| Compound | Symmetry | Theory | Result |
|---|---|---|---|
| rhombohedral Y4N3 | R-3m, #166 | r²SCAN | theoretical density 5.44 g/cm3; energy above the convex hull of competing phases 20 meV/atom; atomization energy per atom 6.07 eV per atom; N(EF) 0.22 per eV per atom |
| monoclinic CuCd2GaS4 | Cm, #8 | r²SCAN | modulus of rigidity (G) 16 GPa; Young's modulus 44 GPa |
| tetragonal SmFe2Ge2 | I4/mmm, #139 | r²SCAN, quasi-harmonic to first order | mean linear thermal expansion coefficient at room temperature from r2SCAN 12.7 ×10⁻⁶ K⁻¹; r²SCAN mean coefficient of linear thermal expansion (CLTE) between 300 and 1000 K 13.4 ×10⁻⁶ K⁻¹; thermodynamic Gruneisen parameter γth at room temperature from the r2SCAN meta-GGA 1.80; r2SCAN thermal pressure coefficient at room temperature 4.10 MPa/K |
| monoclinic Li5Ni5Sn2O12 | C2, #5 | r²SCAN+U | modulus of rigidity (G) 83 GPa; Young's modulus 209 GPa |